Calculated properties

crystal, symmetry, method, result
TiAu4Zn, "C2/m, No. 12", DFT-r2SCAN, "ε″ (interband, 3 eV) 20; ε″ (interband, 5 eV) 8.0"
Ca2CuAl3, P63/mmc, DFT-r2SCAN, "ε″ (interband, 3 eV) 11; ε″ (interband, 5 eV) 6.1"
Sc4GeSe3, "Cmmm, No. 65", DFT-r2SCAN, "ε″ (interband, 3 eV) 6.9; ε″ (interband, 5 eV) 8.1"
LiLa2Ni4Si3, P-4m2, DFT-r2SCAN, "ε″ (interband, 0.5 eV) 76; ε″ (interband, 0.75 eV) 44; ε″ (interband, 1 eV) 25; ε″ (interband, 1.25 eV) 20; ε″ (interband, 1.5 eV) 17; ε″ (interband, 2 eV) 16"
Nb4AgGaC2, "P-6m2, No. 187", DFT-r2SCAN, "ε″ (interband, 3 eV) 16; ε″ (interband, 5 eV) 10"
Y2CoGa8, "P4/mmm, No. 123", DFT-r2SCAN, "ε″ (interband, 0.5 eV) 42; ε″ (interband, 0.75 eV) 34; ε″ (interband, 1 eV) 44; ε″ (interband, 1.25 eV) 39; ε″ (interband, 1.5 eV) 35; ε″ (interband, 2 eV) 31"
Sc3Au2In, "P4/mmm, No. 123", DFT-r2SCAN, "ε″ (interband, 3 eV) 10; ε″ (interband, 5 eV) 9.0"
Y5Ru, "P4/mmm, No. 123", DFT-r2SCAN, "ε″ (interband, 3 eV) 11; ε″ (interband, 5 eV) 4.5"